TiRh₂Sn [I4/mmm] by PBEsol -> E_form -0.77 eV per atom
Ni8P [I4/mmm] by r²SCAN (remark: doubtful) -> E_form -0.10 eV per atom
Ba₃AsPS₈ [P3m1] by rSCAN (remark: doubtful: it includes the strain energy of another functional's geometry) -> E_form -1.39 eV per atom
Ga₂NP [Cm] by PET-MAD-S 1.6 (machine-learned potential) -> E_form -0.34 eV per atom
Lu₂Sc₂InN₅ [C2] by r²SCAN -> E_form -1.69 eV per atom
ScGeBiTe₄ [R3m], 2D form, layer count 1 by r2SCAN+rVV10 (remark: doubtful: it includes the strain energy of another functional's geometry) -> E_form -0.54 eV per atom
KRb₅Au₂Br₄ [C2/m] by MACE-MPA-0 (machine-learned potential) -> E_form -1.35 eV per atom
Sr₄Pt₂Pd [R3̄m] by PET-OMat-S (machine-learned potential) -> E_form -0.66 eV per atom